Calculations on AuCuV2S4 [P-6m2] with PET-OMat-S (machine-learned potential) yield a formation energy per atom of -0.61 eV atom⁻¹.
Calculations on ordered PbS0.5Se0.5 [No. 115] with AM05 yield a formation energy per atom of -0.36 eV atom⁻¹.
With PET-MAD-S 1.6 (machine-learned potential), we obtain for VWC2 [P-6m2] a formation energy per atom of -0.26 eV atom⁻¹.
With SevenNet-0 (machine-learned potential), we obtain for CoMnNi5Pt [No. 47] a formation energy per atom of -0.03 eV atom⁻¹.
With r²SCAN, we obtain for CoSi2V [No. 47] a formation energy per atom of -0.27 eV atom⁻¹.
With LDA, we obtain for Mg3S2Te [No. 156] a formation energy per atom of -1.24 eV atom⁻¹.
With PET-OMat-S (machine-learned potential), we obtain for Al4NSb3 [No. 65] a formation energy per atom of 0.33 eV atom⁻¹.
Experimentally, O2Sn (tetragonal, P42/mnm) has a formation enthalpy of -577.6 kJ/mol, or -1.995 eV/atom (298.15 K). With MACE-MPA-0 (machine-learned potential), we obtain for O2Sn [No. 20] a formation energy per atom of -1.46 eV atom⁻¹.
With PW91, we obtain for ordered Ba0.5Ca0.5HfO3 [No. 123] a formation energy per atom of -3.42 eV atom⁻¹.
Calculations on Mo2P4TaW [No. 25] with GGA-PBEsol yield a formation energy per atom of -0.75 eV atom⁻¹.
With PBE+U, we obtain for Ba5Fe2O10Ru [No. 139] a formation energy per atom of -2.31 eV atom⁻¹.
Calculations on AgAsClNi [No. 160] with GGA-PBE yield a formation energy per atom of -0.13 eV atom⁻¹.